formula, symmetry, system, theory, remark, isotropic ¹¹⁵In hyperfine coupling a [MHz], axial ¹¹⁵In hyperfine coupling b (A∥ = a + 2b) [MHz]
bixbyite In2O3, Ia-3, "Cu_In, charge -1, spin 1/2, on the In site with 6 O at a mean 2.19 Å, about C2 symmetry, nucleus: In with 6 O at 2.15 to 2.23 Å, 3.29 Å from the atom with the most spin, mean of 2 alike", PBEsol on HSE06 geometries, the isotropic part lacks core polarization, -58.1, 0.97
InGaZnO4 (indium gallium zinc oxide), P2/m, "N_i, Ga and Zn ordered in rows, charge +2, spin 1/2, about Cs symmetry, nucleus: In with 6 O at 2.09 to 2.43 Å and 1 N at 2.20 Å, 2.2 Å from the atom with the most spin", PBEsol on HSE06 geometries, the isotropic part lacks core polarization, -47.5, -2.51